Zn5Pb3Si4 [P-43m] by WC (remark: doubtful: the cell and its end members may not have kept one structure) -> ΔH_mix relative to Zn2Si (Fm-3m) and Pb2Si (Fm-3m) 143.4 meV per atom